Simulation summary

We ran PBE on the (110) tetragonal TaAlO4 surface (I4_1md, #109) (9.2 Å thick film) and found that its electron affinity is 4.92 eV.
We ran PBEsol on a neutral In vacancy in Rb3InS3 (C2/m) (28-atom cell) and found that its mean radial shift ⟨Δr⟩ of the defect's first neighbours (negative if inward) is -0.128 Å and its maximum atomic displacement in the host lattice is 1.144 Å.
We ran PBE on tetragonal Al2PAs (P-4m2, #115) and found that its lattice parameter a is 3.971 Å and its unit-cell edge length c is 5.619 Å.
When an atomically thin sheet of monoclinic TiHfSe4 (C2/m, #12) (number of layers: 3) is calculated with LDA, the work function is 5.61 eV.